MACE-MPA-0 (machine-learned potential) predicts that monoclinic ordered Al0.5Ga0.5O (Cc, monoclinic) has a volume of 15.3 Å³ per atom.

PBEsol gives trigonal Cs2PbCl6 (P-3m1, trigonal) a bulk modulus of 11 GPa.

PET-OMAD-S (machine-learned potential) predicts that CaMgZnWO6 (R3) has an elastic Debye temperature of 435.8 K.

HSE06 predicts that orthorhombic Nb2CSi (Pmm2, orthorhombic) (remark: without LO-TO splitting) has a highest zone-center phonon frequency of 620 cm⁻¹.